DFT results

Nb9Te17Se in Cm / DFT-HSE06 / DOS near E_F (about ±0.4 eV) 0.344 states/eV per atom
WFeCa2O6 in R3, no. 146, point defect Mo_W, 1/4 substitution / DFT-PBEsol / DOS near E_F (about ±0.4 eV) 0.264 states/eV per atom / spin polarization near the Fermi level -97.31 % / total spin magnetic moment of the cell 16 μ_B / maximum site-projected spin moment 3.567 μ_B